Computed values

MgZnAl4S8 in F-43m; DFT (PBEsol); mean atomic volume: 18.2 Å^3/atom
alpha-cristobalite SiO2 in P41212, (100) surface, 7.5 Å film; DFT (PBEsol); mean nearest-neighbour (NN) spacing: 1.622 Å; distance between the top and bottom atomic planes of the slab: 4.572 Å; shortest interatomic distance d_min: 1.616 Å
zinc-blende cadmium(II) selenide; DFT (PBE); a: 6.201 Å; mass density: 5.331 g/cm³; mean nearest-neighbour (NN) spacing: 2.685 Å; mean interatomic distance between cadmium and its 4 nearest neighbouring atoms: 2.685 Å; vs measured: a = 6.077 Å (zinc blende), density = 5.74 g/cm³ (zincblende, 300 K)
Li2ScBiS4 in C2/m, (010) facet, 5.7 Å thick; DFT (PBE); surface energy: 0.76 J m-2
Sb6SSe4Te4 in Cm, isolated sheet, 2 layers thick; HSE06@PBE; theoretical bandgap energy: 0.69 eV
GeSSe in C2; WC; theoretical max. energy gap near E_F: 1.643 eV; theoretical ε(lowest unoccupied) − ε(highest occupied): 1.643 eV
Tl2Ga2SeTe3 in Pma2; r2SCAN meta-GGA (remark: doubtful: it includes the strain energy of another functional's geometry); ΔH_f: -0.49 eV atom⁻¹
rock-salt silver monobromide, Mg dopant on an Ag site, substituted fraction x = 1/16; DFT (PBEsol); a: 5.688 Å; mean dopant-site bond length (CN = 6): 2.708 Å; change in average atomic volume: 0.838 %
Cu3AgI4 in P-43m, Te dopant on an I site, x_Te = 25%; DFT (PBEsol) (remark: doubtful); mean dopant-site bond length (CN = 4): 2.541 Å
Cd3Zn3TeS2Se3 in P31m, neutral Te antisite on the Cd site, 36-atom supercell; PBE0; theoretical ε(lowest unoccupied) − ε(highest occupied): 1.716 eV
Al2PSb in R3m, (11-20) surface, 12.4 Å film; PET-MAD-S 1.6 (machine-learned potential); surface energy: 0.61 J m-2
SiGeC4N8 in P-43m; PET-OMAD-S (machine-learned potential); mean atomic volume: 22.2 Å^3/atom